Calculated properties

| formula | space group | method | remark | result | experimental value |
|---|---|---|---|---|---|
| TiMo₃ | #225 | PET-OMat-S (machine-learned potential) | - | G_Hill 57.24 GPa; Hill Young's modulus EH 157.7 GPa; elastic constant C11 286.6 GPa; elastic constant C12 172.2 GPa; elastic constant C13 184.1 GPa; elastic constant C33 274.9 GPa | - |
| antiperovskite Ca3SnO | Pm-3m | PBEsol | - | G_Hill 50.06 GPa; Hill Young's modulus EH 117.5 GPa; elastic constant C11 119.3 GPa; elastic constant C12 30.29 GPa; elastic constant C44 54.15 GPa | - |
| CdZnTe₂ | #156 | PBEsol | - | G_Hill 17.17 GPa; Hill Young's modulus EH 45.62 GPa; elastic constant C11 66.84 GPa; elastic constant C12 33.45 GPa; elastic constant C13 28.16 GPa | - |
| SnGe₄S₂Se₃ | #160 | PET-OMat-S (machine-learned potential) | - | G_Hill 19.61 GPa; Hill Young's modulus EH 49.36 GPa; elastic constant C11 77.56 GPa; elastic constant C12 22.00 GPa; elastic constant C13 25.83 GPa; elastic constant C33 32.43 GPa | - |
| MnCl₂ | #164 | rVV10 | not the ground state | G_Hill 12.29 GPa; Hill Young's modulus EH 31.85 GPa; elastic constant C11 65.70 GPa; elastic constant C12 24.18 GPa; elastic constant C13 12.46 GPa; elastic constant C33 28.85 GPa | - |
| GaBPSb | #160 | PET-OMAD-S (machine-learned potential) | - | G_Hill 53.71 GPa; Hill Young's modulus EH 133.5 GPa; elastic constant C11 167.4 GPa; elastic constant C12 51.67 GPa; elastic constant C13 37.04 GPa; elastic constant C33 192.9 GPa | - |
| TiSi | #65 | PET-MAD-S 1.6 (machine-learned potential) | - | G_Hill 56.44 GPa; Hill Young's modulus EH 148.3 GPa; ν_VRH 0.314; polycrystalline longitudinal sound velocity 6.919 km/s; polycrystalline shear wave velocity 3.605 km/s; Debye temperature from elastic wave velocities 492.2 K | TiSi (Pnma): Young's modulus = 214.84 GPa |
| Al₄P₃As | #38 | PET-OMAD-S (machine-learned potential) | - | G_Hill 40.35 GPa; Hill Young's modulus EH 103.4 GPa | - |
| CsSr₂AsI₂ | #187 | PET-OMAD-S (machine-learned potential) | - | G_Hill 11.42 GPa; Hill Young's modulus EH 28.99 GPa; elastic constant C11 32.57 GPa; elastic constant C12 17.17 GPa; elastic constant C13 12.17 GPa; elastic constant C33 40.79 GPa | - |
| TaNb6C7 | P-6m2 | PET-MAD-S 1.6 (machine-learned potential) | - | G_Hill 76.48 GPa; Hill Young's modulus EH 206.3 GPa; elastic constant C11 411.6 GPa; elastic constant C12 138.8 GPa; elastic constant C13 72.09 GPa; elastic constant C33 679.6 GPa | - |
| PtNiGeSi | #31 | PET-OMat-S (machine-learned potential) | - | G_Hill 51.47 GPa; Hill Young's modulus EH 138.2 GPa | - |
| Ag₃AsSe₄ | #121 | PET-OMat-S (machine-learned potential) | - | G_Hill 11.77 GPa; Hill Young's modulus EH 32.46 GPa; elastic constant C11 54.31 GPa; elastic constant C12 39.45 GPa; elastic constant C13 39.98 GPa; elastic constant C33 53.07 GPa | - |